Computed values

Pd5MgLaP2 in P4/mmm, No. 123 | r2SCAN | occupation n_3p per P atom: 3.5 | normalized first moment of the occupied P 3p projected density of states about EF: -4.73 eV
Yb3BiRu4O14 in R-3m | r2SCAN | ρλ product along the least favorable axis: 54.7 ×10⁻¹⁶ Ω m² | spin polarization of the current: 53 %